Calculated properties

Crystal  Symmetry  Theory  Curie Weiss temperature [K]
K2InCrF6  Pmmn  r2SCAN+U  0.083
orthorhombic barium lanthanum nickel sulfide (BaLaNiS3)  Cmcm  r2SCAN+rVV10  -3.3